Relaxed structures from a DFT study of these cases:
- Mo(CO)6 adsorbed on a full inhibitor layer of diethyl sulfide (bound by Et2S → C2H5S* + C2H5*; 2.2 per nm²) on bare TiN(100)
- the reaction [C2H5S]* + Mo(CO)6 → [C2H5S]Mo(CO)5* + CO at a full inhibitor layer of diethyl sulfide (bound by Et2S → C2H5S* + C2H5*; 2.2 per nm²) on bare TiN(100)
- the reaction Mo(CO)6 → Mo(CO)5* + CO* at a full inhibitor layer of diethyl sulfide (bound by Et2S → C2H5S* + C2H5*; 2.2 per nm²) on bare TiN(100)
- Mo(CO)6 adsorbed on a full inhibitor layer of diethyl sulfide (bound by Et2S → C2H5S* + C2H5*; 2.2 per nm²), less one molecule per cell, on bare TiN(100)
- the reaction [C2H5S]* + Mo(CO)6 → [C2H5S]Mo(CO)5* + CO at a full inhibitor layer of diethyl sulfide (bound by Et2S → C2H5S* + C2H5*; 2.2 per nm²), less one molecule per cell, on bare TiN(100)

They can include metastable forms and reference structures, such as a clean host or a free molecule. Learned potentials proposed many of the starting structures, and made any amorphous part.

A slab (C16H40N80S4Ti80), relaxed in r2SCAN+rVV10 with the first 80 atoms held:
220
Lattice="13.3585 0 0 0 13.3585 0 0 0 25" pbc="T T F"
N 0 0 6
N 6.679 0 6
Ti 4.676 0.668 6
Ti 11.355 0.668 6
N 2.672 1.336 6
N 9.351 1.336 6
Ti 0.668 2.004 6
Ti 7.347 2.004 6
N 5.343 2.672 6
N 12.023 2.672 6
Ti 3.34 3.34 6
Ti 10.019 3.34 6
N 1.336 4.008 6
N 8.015 4.008 6
Ti 6.011 4.676 6
Ti 12.691 4.676 6
N 4.008 5.343 6
N 10.687 5.343 6
Ti 2.004 6.011 6
Ti 8.683 6.011 6
N 0 6.679 6
N 6.679 6.679 6
Ti 4.676 7.347 6
Ti 11.355 7.347 6
N 2.672 8.015 6
N 9.351 8.015 6
Ti 0.668 8.683 6
Ti 7.347 8.683 6
N 5.343 9.351 6
N 12.023 9.351 6
Ti 3.34 10.019 6
Ti 10.019 10.019 6
N 1.336 10.687 6
N 8.015 10.687 6
Ti 6.011 11.355 6
Ti 12.691 11.355 6
N 4.008 12.023 6
N 10.687 12.023 6
Ti 2.004 12.691 6
Ti 8.683 12.691 6
Ti 0 0 8.112
Ti 6.679 0 8.112
N 4.676 0.668 8.112
N 11.355 0.668 8.112
Ti 2.672 1.336 8.112
Ti 9.351 1.336 8.112
N 0.668 2.004 8.112
N 7.347 2.004 8.112
Ti 5.343 2.672 8.112
Ti 12.023 2.672 8.112
N 3.34 3.34 8.112
N 10.019 3.34 8.112
Ti 1.336 4.008 8.112
Ti 8.015 4.008 8.112
N 6.011 4.676 8.112
N 12.691 4.676 8.112
Ti 4.008 5.343 8.112
Ti 10.687 5.343 8.112
N 2.004 6.011 8.112
N 8.683 6.011 8.112
Ti 0 6.679 8.112
Ti 6.679 6.679 8.112
N 4.676 7.347 8.112
N 11.355 7.347 8.112
Ti 2.672 8.015 8.112
Ti 9.351 8.015 8.112
N 0.668 8.683 8.112
N 7.347 8.683 8.112
Ti 5.343 9.351 8.112
Ti 12.023 9.351 8.112
N 3.34 10.019 8.112
N 10.019 10.019 8.112
Ti 1.336 10.687 8.112
Ti 8.015 10.687 8.112
N 6.011 11.355 8.112
N 12.691 11.355 8.112
Ti 4.008 12.023 8.112
Ti 10.687 12.023 8.112
N 2.004 12.691 8.112
N 8.683 12.691 8.112
Ti 4.696 0.637 10.237
Ti 11.346 0.683 10.219
N 2.675 1.325 10.241
N 9.336 1.336 10.248
Ti 0.645 1.994 10.199
Ti 7.316 1.981 10.227
Ti 3.361 3.34 10.208
Ti 10.047 3.356 10.231
N 1.332 4.013 10.24
N 8.02 4.003 10.241
Ti 5.997 4.675 10.205
Ti 12.647 4.668 10.224
N 10.694 5.347 10.245
Ti 2.035 6.028 10.229
Ti 8.735 6.01 10.22
N 0.009 6.672 10.247
N 6.689 6.688 10.242
Ti 4.638 7.344 10.222
Ti 11.356 7.337 10.235
N 2.678 8.019 10.246
N 9.354 8.018 10.242
Ti 0.698 8.68 10.231
Ti 7.358 8.722 10.227
Ti 10.017 10.011 10.226
Ti 5.997 11.38 10.25
Ti 12.701 11.365 10.219
N 3.999 12.017 10.248
N 10.673 12.027 10.239
Ti 2.011 12.662 10.24
Ti 8.622 12.667 10.228
N 6.671 0.001 10.255
N 13.355 0.003 10.262
N 5.339 2.667 10.27
N 12.019 2.667 10.264
N 4.011 5.338 10.259
N 12.032 9.35 10.268
N 5.341 9.354 10.253
Ti 3.331 10.022 10.253
N 1.329 10.682 10.28
N 8.007 10.686 10.265
Ti 2.674 1.315 12.225
Ti 9.332 1.33 12.248
N 0.712 2.025 12.229
Ti 1.339 4 12.213
Ti 8.035 4.016 12.221
Ti 6.69 6.679 12.208
Ti 10.68 12.018 12.218
N 11.289 0.646 12.292
N 7.336 2.04 12.326
N 3.284 3.304 12.255
N 6.073 4.702 12.256
N 12.704 4.659 12.346
Ti 0.008 6.669 12.25
N 4.7 7.321 12.321
N 11.372 7.364 12.346
Ti 9.365 8.018 12.255
N 0.71 8.62 12.279
N 7.342 8.665 12.333
Ti 5.351 9.341 12.265
N 3.331 10.018 12.341
N 10.047 10.014 12.339
N 12.651 11.433 12.262
N 8.672 12.689 12.323
Ti 13.321 0.057 12.355
N 4.661 0.671 12.368
Ti 12.026 2.646 12.377
Ti 5.33 2.731 12.364
N 10.017 3.33 12.391
Ti 4.028 5.307 12.372
N 2.015 5.99 12.391
N 8.688 6.015 12.363
Ti 12.04 9.357 12.369
Ti 1.268 10.68 12.365
N 5.995 11.355 12.377
N 1.973 12.692 12.37
Ti 6.653 0.016 12.519
Ti 10.696 5.338 12.521
Ti 2.703 7.984 12.538
Ti 8.024 10.681 12.483
Ti 3.974 11.997 12.561
H 8.709 1.61 14.539
H 8.568 8.137 14.519
H 4.87 9.444 14.536
S 13.204 9.832 14.549
C 6.931 0.333 14.627
S 12.971 1.609 14.562
S 4.773 4.146 14.558
C 10.927 5.448 14.647
C 3.089 8.152 14.639
H 13.046 5.981 14.68
C 3.765 12.04 14.684
H 2.797 2.791 14.783
H 2.383 0.357 14.862
H 6.223 1.122 14.91
H 11.037 4.397 14.929
H 5.21 7.726 14.892
H 10.081 9.026 14.878
S 8.164 10.49 14.874
H 11.253 11.218 14.902
H 3.034 11.262 14.942
H 9.026 13.24 14.907
H 2.364 8.894 14.99
C 8.331 0.709 15.068
H 4.094 0.791 15.062
H 1.971 5.137 15.084
H 9.983 5.797 15.088
H 2.814 7.198 15.101
H 11.961 7.328 15.056
C 4.498 8.539 15.058
H 4.728 11.716 15.1
H 6.615 12.775 15.139
C 12.099 6.253 15.183
C 9.028 8.911 15.162
H 12.765 12.102 15.177
C 3.348 0.02 15.268
H 11.051 0.409 15.399
C 3.321 3.486 15.447
C 12.248 11.159 15.363
C 11.796 1.068 15.852
H 10.433 2.748 15.935
C 2.364 4.56 15.926
H 8.403 0.984 16.127
H 4.578 8.825 16.113
H 12.3 6.079 16.248
H 3.703 2.897 16.283
H 1.517 4.103 16.445
H 3.214 13.352 16.358
H 12.383 0.467 16.549
C 11.127 2.215 16.584
H 2.855 5.261 16.603
C 8.915 8.453 16.607
H 9.494 7.539 16.764
H 7.875 8.259 16.87
C 12.101 10.894 16.852
H 11.863 2.932 16.952
H 11.638 9.922 17.026
H 9.294 9.223 17.28
H 13.075 10.894 17.344
H 11.473 11.659 17.316
H 10.561 1.835 17.439

A slab (C22H40MoN80O6S4Ti80), relaxed in r2SCAN+rVV10 with the first 80 atoms held:
233
Lattice="13.3585 0 0 0 13.3585 0 0 0 30" pbc="T T F"
N 0 0 6
N 6.679 0 6
Ti 4.676 0.668 6
Ti 11.355 0.668 6
N 2.672 1.336 6
N 9.351 1.336 6
Ti 0.668 2.004 6
Ti 7.347 2.004 6
N 5.343 2.672 6
N 12.023 2.672 6
Ti 3.34 3.34 6
Ti 10.019 3.34 6
N 1.336 4.008 6
N 8.015 4.008 6
Ti 6.011 4.676 6
Ti 12.691 4.676 6
N 4.008 5.343 6
N 10.687 5.343 6
Ti 2.004 6.011 6
Ti 8.683 6.011 6
N 0 6.679 6
N 6.679 6.679 6
Ti 4.676 7.347 6
Ti 11.355 7.347 6
N 2.672 8.015 6
N 9.351 8.015 6
Ti 0.668 8.683 6
Ti 7.347 8.683 6
N 5.343 9.351 6
N 12.023 9.351 6
Ti 3.34 10.019 6
Ti 10.019 10.019 6
N 1.336 10.687 6
N 8.015 10.687 6
Ti 6.011 11.355 6
Ti 12.691 11.355 6
N 4.008 12.023 6
N 10.687 12.023 6
Ti 2.004 12.691 6
Ti 8.683 12.691 6
Ti 0 0 8.112
Ti 6.679 0 8.112
N 4.676 0.668 8.112
N 11.355 0.668 8.112
Ti 2.672 1.336 8.112
Ti 9.351 1.336 8.112
N 0.668 2.004 8.112
N 7.347 2.004 8.112
Ti 5.343 2.672 8.112
Ti 12.023 2.672 8.112
N 3.34 3.34 8.112
N 10.019 3.34 8.112
Ti 1.336 4.008 8.112
Ti 8.015 4.008 8.112
N 6.011 4.676 8.112
N 12.691 4.676 8.112
Ti 4.008 5.343 8.112
Ti 10.687 5.343 8.112
N 2.004 6.011 8.112
N 8.683 6.011 8.112
Ti 0 6.679 8.112
Ti 6.679 6.679 8.112
N 4.676 7.347 8.112
N 11.355 7.347 8.112
Ti 2.672 8.015 8.112
Ti 9.351 8.015 8.112
N 0.668 8.683 8.112
N 7.347 8.683 8.112
Ti 5.343 9.351 8.112
Ti 12.023 9.351 8.112
N 3.34 10.019 8.112
N 10.019 10.019 8.112
Ti 1.336 10.687 8.112
Ti 8.015 10.687 8.112
N 6.011 11.355 8.112
N 12.691 11.355 8.112
Ti 4.008 12.023 8.112
Ti 10.687 12.023 8.112
N 2.004 12.691 8.112
N 8.683 12.691 8.112
N 6.678 0.004 10.239
Ti 4.697 0.63 10.218
Ti 11.354 0.671 10.216
N 2.678 1.335 10.234
N 9.345 1.334 10.244
Ti 0.652 1.992 10.205
Ti 7.334 1.993 10.223
N 5.344 2.671 10.245
Ti 3.356 3.352 10.215
Ti 10.038 3.364 10.24
N 1.333 4.016 10.241
N 8.018 4.005 10.239
Ti 6.014 4.699 10.234
Ti 12.652 4.669 10.232
N 10.692 5.346 10.244
Ti 2.033 6.042 10.228
Ti 8.717 5.996 10.243
N 0.004 6.676 10.246
Ti 4.651 7.338 10.242
Ti 11.353 7.346 10.24
N 2.675 8.025 10.239
Ti 0.674 8.686 10.232
Ti 7.348 8.699 10.236
Ti 3.343 10.016 10.24
Ti 10.019 10.007 10.232
N 1.336 10.687 10.243
Ti 12.688 11.343 10.233
Ti 6.007 11.381 10.233
N 4.001 12.019 10.243
N 10.674 12.019 10.243
Ti 2.01 12.683 10.222
Ti 8.632 12.661 10.222
N 12.021 2.664 10.269
N 4.012 5.344 10.262
N 6.686 6.687 10.259
N 9.349 8.011 10.254
N 12.023 9.347 10.265
N 5.344 9.353 10.258
N 8.007 10.678 10.258
N 13.355 13.354 10.259
Ti 2.676 1.328 12.227
Ti 9.335 1.324 12.238
N 0.721 2.031 12.245
Ti 1.343 4.011 12.22
Ti -0.001 6.688 12.243
Ti 10.68 12.005 12.231
N 11.288 0.632 12.271
N 4.677 0.679 12.32
N 7.346 2.022 12.297
Ti 5.335 2.699 12.256
N 3.326 3.32 12.296
Ti 8.034 4.023 12.273
N 6.028 4.676 12.318
N 12.713 4.658 12.346
Ti 6.675 6.682 12.309
N 4.68 7.346 12.339
Ti 9.356 8.006 12.258
N 0.686 8.677 12.315
N 7.348 8.668 12.309
Ti 5.336 9.353 12.267
N 3.337 10.033 12.346
N 10.015 10.014 12.346
Ti 1.328 10.696 12.251
N 5.986 11.374 12.346
N 12.686 11.375 12.345
N 1.977 12.701 12.318
N 8.677 12.685 12.315
Ti 13.338 0.034 12.368
Ti 12.038 2.622 12.363
N 10.026 3.314 12.367
Ti 4.019 5.311 12.372
N 2 6.008 12.357
N 8.702 6.011 12.37
N 11.363 7.341 12.362
Ti 6.666 0.017 12.501
Ti 2.676 7.996 12.521
Ti 12.031 9.361 12.491
Ti 8.004 10.682 12.49
Ti 4 12.033 12.517
Ti 10.716 5.325 12.564
S 12.972 1.325 14.544
H 8.852 1.374 14.518
O 6.597 6.8 14.542
H 1.224 10.051 14.548
C 6.89 0.365 14.6
H 2.423 0.736 14.568
H 2.453 2.906 14.622
O 7.824 3.911 14.553
C 2.907 7.977 14.636
C 3.704 12.343 14.616
H 1.41 5.237 14.706
C 10.938 5.207 14.687
H 8.474 8.291 14.748
H 4.91 8.869 14.666
H 6.252 1.227 14.836
H 3.196 6.94 14.841
S 7.733 10.569 14.83
H 0.17 11.471 14.837
H 4.146 1.104 14.892
H 10.722 4.157 14.927
S 4.305 4.354 14.929
H 12.009 5.34 14.888
S 12.285 9.408 14.871
H 2.875 11.674 14.87
H 10.97 0.079 15.014
C 3.344 0.384 15.067
C 8.298 0.602 15.099
H 1.928 8.119 15.113
H 3.618 9.969 15.123
H 4.591 11.968 15.142
H 6.462 12.867 15.131
H 8.874 13.035 15.067
C 3.942 8.936 15.193
C 0.395 10.451 15.162
H 9.757 9.386 15.31
C 7.256 3.367 15.383
C 2.691 3.628 15.406
H 9.067 6.101 15.37
H 10.466 7.176 15.435
C 8.698 9.143 15.404
C 11.768 0.499 15.633
C 1.534 4.592 15.583
C 10.139 6.144 15.575
C 6.11 6.511 15.566
H 0.613 4.022 15.732
H 3.089 0.448 16.133
H 8.337 0.983 16.126
H 12.289 13.021 16.104
H 10.656 2.264 16.224
H 4.202 8.755 16.242
H 2.856 3.045 16.313
H 1.669 5.253 16.438
H 10.27 5.913 16.64
C 0.824 10.432 16.62
C 11.211 1.444 16.684
C 8.342 8.807 16.841
H 1.688 11.084 16.77
H 7.274 8.61 16.942
H 1.094 9.424 16.936
Mo 5.28 5.554 17.094
H 8.894 7.93 17.183
H 12.016 1.878 17.278
H 0.011 10.782 17.258
H 10.537 0.91 17.358
C 3.545 6.61 17.407
H 8.588 9.644 17.497
C 7.091 4.754 17.555
O 2.682 7.236 17.827
O 8.096 4.439 18.018
C 4.492 4.024 18.217
C 5.853 6.736 18.574
O 4.088 3.113 18.776
O 6.167 7.459 19.41

A slab (C21H40MoN80O5S4Ti80), relaxed in r2SCAN+rVV10 with the first 80 atoms held:
231
Lattice="13.3585 0 0 0 13.3585 0 0 0 30" pbc="T T F"
N 0 0 6
N 6.679 0 6
Ti 4.676 0.668 6
Ti 11.355 0.668 6
N 2.672 1.336 6
N 9.351 1.336 6
Ti 0.668 2.004 6
Ti 7.347 2.004 6
N 5.343 2.672 6
N 12.023 2.672 6
Ti 3.34 3.34 6
Ti 10.019 3.34 6
N 1.336 4.008 6
N 8.015 4.008 6
Ti 6.011 4.676 6
Ti 12.691 4.676 6
N 4.008 5.343 6
N 10.687 5.343 6
Ti 2.004 6.011 6
Ti 8.683 6.011 6
N 0 6.679 6
N 6.679 6.679 6
Ti 4.676 7.347 6
Ti 11.355 7.347 6
N 2.672 8.015 6
N 9.351 8.015 6
Ti 0.668 8.683 6
Ti 7.347 8.683 6
N 5.343 9.351 6
N 12.023 9.351 6
Ti 3.34 10.019 6
Ti 10.019 10.019 6
N 1.336 10.687 6
N 8.015 10.687 6
Ti 6.011 11.355 6
Ti 12.691 11.355 6
N 4.008 12.023 6
N 10.687 12.023 6
Ti 2.004 12.691 6
Ti 8.683 12.691 6
Ti 0 0 8.112
Ti 6.679 0 8.112
N 4.676 0.668 8.112
N 11.355 0.668 8.112
Ti 2.672 1.336 8.112
Ti 9.351 1.336 8.112
N 0.668 2.004 8.112
N 7.347 2.004 8.112
Ti 5.343 2.672 8.112
Ti 12.023 2.672 8.112
N 3.34 3.34 8.112
N 10.019 3.34 8.112
Ti 1.336 4.008 8.112
Ti 8.015 4.008 8.112
N 6.011 4.676 8.112
N 12.691 4.676 8.112
Ti 4.008 5.343 8.112
Ti 10.687 5.343 8.112
N 2.004 6.011 8.112
N 8.683 6.011 8.112
Ti 0 6.679 8.112
Ti 6.679 6.679 8.112
N 4.676 7.347 8.112
N 11.355 7.347 8.112
Ti 2.672 8.015 8.112
Ti 9.351 8.015 8.112
N 0.668 8.683 8.112
N 7.347 8.683 8.112
Ti 5.343 9.351 8.112
Ti 12.023 9.351 8.112
N 3.34 10.019 8.112
N 10.019 10.019 8.112
Ti 1.336 10.687 8.112
Ti 8.015 10.687 8.112
N 6.011 11.355 8.112
N 12.691 11.355 8.112
Ti 4.008 12.023 8.112
Ti 10.687 12.023 8.112
N 2.004 12.691 8.112
N 8.683 12.691 8.112
N 6.678 0.007 10.245
Ti 4.7 0.636 10.225
Ti 11.354 0.669 10.216
N 2.677 1.331 10.232
N 9.343 1.334 10.245
Ti 0.648 1.988 10.201
Ti 7.326 1.997 10.228
Ti 3.36 3.347 10.202
Ti 10.038 3.362 10.237
N 1.331 4.016 10.235
N 8.019 4.004 10.249
Ti 6.018 4.692 10.242
Ti 12.647 4.671 10.226
N 10.692 5.348 10.245
Ti 2.031 6.046 10.226
Ti 8.719 5.995 10.243
N 0.004 6.677 10.245
Ti 4.65 7.342 10.238
Ti 11.355 7.348 10.24
N 2.675 8.024 10.24
Ti 0.677 8.687 10.237
Ti 7.352 8.704 10.231
Ti 3.343 10.013 10.244
Ti 10.02 10.009 10.234
N 1.337 10.685 10.246
Ti 12.69 11.343 10.236
Ti 6.005 11.383 10.234
N 4.002 12.019 10.242
N 10.675 12.02 10.244
Ti 2.013 12.676 10.223
Ti 8.631 12.664 10.225
N 5.343 2.673 10.257
N 12.02 2.663 10.266
N 4.013 5.344 10.254
N 6.688 6.686 10.255
N 9.351 8.012 10.252
N 12.025 9.348 10.266
N 5.345 9.355 10.257
N 8.008 10.682 10.259
N 13.355 13.351 10.259
Ti 2.672 1.319 12.216
Ti 9.338 1.322 12.237
N 0.719 2.029 12.242
N 3.3 3.316 12.248
Ti 1.337 4.008 12.204
Ti 0.004 6.688 12.242
Ti 10.68 12.005 12.233
N 11.29 0.633 12.273
N 4.667 0.679 12.34
N 7.347 2.025 12.295
Ti 5.321 2.714 12.3
Ti 8.044 4.01 12.295
N 6.038 4.685 12.332
N 12.715 4.657 12.341
Ti 4.013 5.32 12.337
Ti 6.679 6.685 12.29
N 4.68 7.347 12.341
Ti 9.357 8.011 12.255
N 0.689 8.674 12.323
N 7.352 8.671 12.299
Ti 5.343 9.351 12.263
Ti 1.331 10.692 12.256
N 5.987 11.379 12.343
N 12.687 11.374 12.346
N 1.981 12.699 12.326
N 8.675 12.69 12.327
Ti 13.337 0.033 12.365
Ti 12.037 2.622 12.358
N 10.034 3.315 12.356
N 1.998 6.001 12.358
N 8.705 6.013 12.374
N 11.364 7.343 12.357
N 3.341 10.019 12.363
N 10.013 10.017 12.352
Ti 6.662 0.03 12.513
Ti 2.685 7.995 12.548
Ti 12.03 9.362 12.489
Ti 7.999 10.69 12.487
Ti 4.003 12.025 12.523
Ti 10.72 5.331 12.557
S 12.972 1.32 14.546
H 8.842 1.408 14.526
O 6.607 6.933 14.535
C 6.85 0.467 14.611
H 2.364 2.794 14.636
O 8.114 3.81 14.563
H 1.232 9.971 14.573
C 3.736 12.215 14.632
H 2.428 0.583 14.692
S 4.363 4.088 14.721
C 10.987 5.243 14.681
C 2.873 7.835 14.677
H 8.526 8.339 14.739
H 6.244 1.365 14.792
H 1.504 5.155 14.815
H 3.18 6.791 14.814
H 4.835 8.801 14.849
S 7.652 10.57 14.827
H 0.224 11.436 14.81
H 10.76 4.196 14.927
H 12.061 5.365 14.873
S 12.269 9.417 14.874
H 2.927 11.512 14.857
H 10.944 0.105 14.975
H 4.148 0.965 14.979
C 8.258 0.677 15.126
H 1.874 7.915 15.13
H 4.639 11.822 15.117
H 8.805 13.091 15.143
C 3.362 0.227 15.157
C 0.409 10.416 15.162
H 6.378 13.01 15.169
C 2.767 3.483 15.384
C 7.365 4.034 15.429
H 9.132 6.172 15.358
C 6.338 6.254 15.446
H 10.547 7.222 15.429
C 3.868 8.751 15.373
C 8.669 9.186 15.423
H 9.718 9.484 15.383
H 3.508 9.774 15.447
C 11.749 0.488 15.609
C 10.204 6.194 15.568
C 1.739 4.553 15.699
H 0.818 4.074 16.042
H 8.292 1.099 16.138
H 12.248 12.985 16.058
H 3.151 0.239 16.235
H 10.681 2.264 16.237
H 2.993 2.878 16.263
H 4.109 8.423 16.392
H 2.081 5.245 16.468
Mo 5.97 4.732 16.637
H 10.325 5.965 16.634
C 0.811 10.425 16.628
C 11.207 1.417 16.681
C 8.272 8.79 16.834
H 1.689 11.059 16.778
H 7.218 8.506 16.883
H 1.048 9.418 16.972
H 8.877 7.952 17.184
H 13.354 10.811 17.242
H 10.51 0.884 17.332
H 12.018 1.811 17.296
C 5.602 2.843 17.442
H 8.42 9.628 17.517
C 4.483 5.737 17.705
O 5.426 1.776 17.804
C 7.308 5.241 18.035
O 3.726 6.357 18.291
O 8.097 5.55 18.809

A slab (C18H30MoN80O6S3Ti80), relaxed in r2SCAN+rVV10 with the first 80 atoms held:
218
Lattice="13.3585 0 0 0 13.3585 0 0 0 27.5" pbc="T T F"
N 0 0 6
N 6.679 0 6
Ti 4.676 0.668 6
Ti 11.355 0.668 6
N 2.672 1.336 6
N 9.351 1.336 6
Ti 0.668 2.004 6
Ti 7.347 2.004 6
N 5.343 2.672 6
N 12.023 2.672 6
Ti 3.34 3.34 6
Ti 10.019 3.34 6
N 1.336 4.008 6
N 8.015 4.008 6
Ti 6.011 4.676 6
Ti 12.691 4.676 6
N 4.008 5.343 6
N 10.687 5.343 6
Ti 2.004 6.011 6
Ti 8.683 6.011 6
N 0 6.679 6
N 6.679 6.679 6
Ti 4.676 7.347 6
Ti 11.355 7.347 6
N 2.672 8.015 6
N 9.351 8.015 6
Ti 0.668 8.683 6
Ti 7.347 8.683 6
N 5.343 9.351 6
N 12.023 9.351 6
Ti 3.34 10.019 6
Ti 10.019 10.019 6
N 1.336 10.687 6
N 8.015 10.687 6
Ti 6.011 11.355 6
Ti 12.691 11.355 6
N 4.008 12.023 6
N 10.687 12.023 6
Ti 2.004 12.691 6
Ti 8.683 12.691 6
Ti 0 0 8.112
Ti 6.679 0 8.112
N 4.676 0.668 8.112
N 11.355 0.668 8.112
Ti 2.672 1.336 8.112
Ti 9.351 1.336 8.112
N 0.668 2.004 8.112
N 7.347 2.004 8.112
Ti 5.343 2.672 8.112
Ti 12.023 2.672 8.112
N 3.34 3.34 8.112
N 10.019 3.34 8.112
Ti 1.336 4.008 8.112
Ti 8.015 4.008 8.112
N 6.011 4.676 8.112
N 12.691 4.676 8.112
Ti 4.008 5.343 8.112
Ti 10.687 5.343 8.112
N 2.004 6.011 8.112
N 8.683 6.011 8.112
Ti 0 6.679 8.112
Ti 6.679 6.679 8.112
N 4.676 7.347 8.112
N 11.355 7.347 8.112
Ti 2.672 8.015 8.112
Ti 9.351 8.015 8.112
N 0.668 8.683 8.112
N 7.347 8.683 8.112
Ti 5.343 9.351 8.112
Ti 12.023 9.351 8.112
N 3.34 10.019 8.112
N 10.019 10.019 8.112
Ti 1.336 10.687 8.112
Ti 8.015 10.687 8.112
N 6.011 11.355 8.112
N 12.691 11.355 8.112
Ti 4.008 12.023 8.112
Ti 10.687 12.023 8.112
N 2.004 12.691 8.112
N 8.683 12.691 8.112
N 6.679 0.004 10.248
Ti 4.71 0.665 10.236
Ti 11.36 0.665 10.223
N 2.677 1.334 10.234
Ti 0.642 1.996 10.196
Ti 7.318 1.982 10.229
Ti 3.362 3.342 10.202
Ti 10.05 3.355 10.233
N 1.332 4.018 10.236
N 8.022 4.001 10.247
Ti 6.007 4.686 10.22
Ti 12.647 4.679 10.231
N 10.691 5.345 10.245
Ti 2.032 6.045 10.228
Ti 8.725 6.003 10.229
N 6.687 6.681 10.248
Ti 4.651 7.336 10.233
Ti 11.36 7.34 10.248
N 2.667 8.016 10.245
N 9.352 8.014 10.243
Ti 0.67 8.681 10.231
Ti 7.34 8.687 10.237
N 5.343 9.355 10.245
Ti 3.336 9.986 10.233
Ti 10.031 10.008 10.212
N 1.337 10.686 10.246
N 8.012 10.684 10.241
Ti 6.01 11.391 10.243
Ti 12.692 11.353 10.223
N 4 12.019 10.249
Ti 1.998 12.69 10.234
Ti 8.647 12.686 10.235
N 9.346 1.338 10.251
N 5.344 2.679 10.267
N 12.021 2.666 10.268
N 4.011 5.339 10.263
N 0.005 6.674 10.251
N 12.026 9.348 10.257
N 10.678 12.021 10.251
N 13.356 13.357 10.263
Ti 2.672 1.326 12.216
Ti 9.337 1.316 12.244
N 0.721 2.031 12.229
N 3.283 3.313 12.238
Ti 1.339 4.011 12.203
Ti 8.035 4.015 12.233
Ti 9.36 8.008 12.236
Ti 5.335 9.342 12.237
Ti 1.331 10.693 12.242
N 11.298 0.632 12.282
N 7.343 2.03 12.349
N 6.069 4.701 12.276
N 2.012 5.989 12.349
Ti 6.688 6.685 12.268
Ti 13.356 6.691 12.262
N 0.663 8.688 12.316
N 3.337 10.009 12.35
N 9.992 10.006 12.284
Ti 8.01 10.696 12.271
N 12.71 11.386 12.315
Ti 3.998 12.029 12.278
Ti 10.701 11.996 12.258
Ti 13.351 0.033 12.369
N 4.663 0.681 12.378
Ti 12.04 2.629 12.372
Ti 5.321 2.719 12.369
N 10.021 3.316 12.375
N 12.708 4.666 12.372
Ti 4.032 5.314 12.361
N 8.694 6.012 12.361
N 4.673 7.345 12.364
N 11.363 7.355 12.384
N 7.349 8.684 12.365
Ti 12.021 9.381 12.425
N 6.004 11.354 12.372
N 1.999 12.697 12.386
N 8.683 12.686 12.351
Ti 6.662 0.023 12.513
Ti 10.702 5.321 12.542
Ti 2.678 7.995 12.509
S 12.949 1.462 14.537
S 4.709 4.061 14.574
H 0.211 7.541 14.648
C 2.361 7.889 14.645
O 8.19 10.661 14.647
C 6.8 0.255 14.662
H 8.595 1.496 14.715
H 2.356 3.527 14.667
C 10.719 5.181 14.688
O 6.416 6.968 14.678
S 11.893 10.107 14.743
O 3.978 11.614 14.687
H 3.539 1.294 14.807
H 6.086 1.047 14.918
H 11.178 4.209 14.911
H 1.197 6.064 14.881
H 11.036 0.093 14.998
H 9.933 8.729 15.003
H 2.322 8.926 15.008
H 8.647 4.58 15.057
H 11.43 5.934 15.051
C 1.126 7.132 15.112
H 3.266 7.43 15.066
H 6.426 12.701 15.142
H 8.883 13.141 15.069
C 8.175 0.602 15.21
C 6.046 7.903 15.241
C 4.587 10.788 15.217
C 3.205 3.372 15.346
H 8.939 6.298 15.264
C 7.347 10.289 15.344
C 9.387 5.312 15.414
C 11.654 0.757 15.609
C 10.833 8.906 15.611
C 3.32 1.9 15.696
H 11.363 7.954 15.675
H 11.021 1.579 15.952
H 2.389 1.535 16.134
H 3.001 3.969 16.238
H 0.942 7.207 16.192
H 8.177 0.852 16.28
H 4.142 1.727 16.395
Mo 5.773 9.589 16.379
H 12.868 12.528 16.426
H 9.472 5.153 16.497
C 12.25 13.354 16.78
H 9.875 10.326 16.939
C 10.453 9.401 16.996
C 4.068 8.828 17.326
H 12.861 0.652 17.401
H 11.454 12.934 17.401
H 9.866 8.648 17.527
H 11.349 9.608 17.583
C 5.85 11.232 17.625
C 6.921 8.61 17.787
O 3.165 8.429 17.888
O 5.942 12.139 18.308
O 7.516 8.079 18.601
